BiCdI2 [R-3m]
functional: HSE06 hybrid DFT
calculated band gap: 0.54 eV

NaTlB2S6 [P1]
functional: r2SCAN meta-GGA
electronic permittivity by r2SCAN: 5.03